[r2SCAN+SOC] Ir2CuPd (F222) (remark: doubtful): alloy formation enthalpy from the I41/amd parent compounds IrCu and IrPd = -28.40 meV atom⁻¹